Zr5RuCo4 (P4/mmm), (110) surface, 4.5 Å film; r²SCAN+rVV10 (remark: doubtful); degree of spin polarisation around EF: -24.27 %
Al2RhLa, film, in (001) orientation,, approximately 11 Å thick, indexed in the unit cell of the ordered structure; DFT (PBEsol); density of electronic states g(E) within roughly 0.2 eV on either side of the Fermi level: 0.648 states/eV per atom
Zn2HgMgTe4 (11-20) (#156), film 11.0 angstroms in thickness; DFT (PBEsol); ionisation energy: 5.18 eV
AlPd6Fe (#123); r2SCAN meta-GGA; density of electronic states g(E) within roughly 0.4 eV on either side of the Fermi level: 0.687 states/eV per atom; degree of spin polarisation around EF: -17.16 %; maximum spin magnetic moment on a single atom: 3.577 μ_B